cubic Ba2PtHfO6 in #225 by HSE06 -> ΔH_f -2.51 eV per atom
monoclinic In2HSe3I in #8 by r²SCAN+rVV10 -> ΔH_f -0.43 eV per atom